Calculated properties

Crystal, Space group, System, Theory, Remark, Energy relative to the unstrained cell [meV/atom]
GdCu2, Imma, "ε_biax = +3% in the (001) plane, all other strains zero", DFT-PBEsol, doubtful, 16.93